1. amorphous InGaZnO4 of low density (5.53 g/cm³), O atom (neighbours Ga at 1.87 Å (which has 4 O), Zn at 2.02 Å (4 O), In at 2.24 Å (6 O), In at 2.50 Å (5 O); 3.08 Å from the defect) at interstitial H (charge -1; as H on metal; nearest metals Zn at 1.8 Å, In at 1.9 Å, Ga at 2.6 Å, Zn at 2.7 Å and Ga at 3.4 Å): r²SCAN ΔSCF (remark: not checked against measurements; a learned potential made the glass; usually not the lowest form at this charge; without the cell's charged background, about 0.2 eV higher per unit of positive charge) XPS chemical shift ΔE_b of the O 1s level relative to its mean in the defect-free film 0.01 eV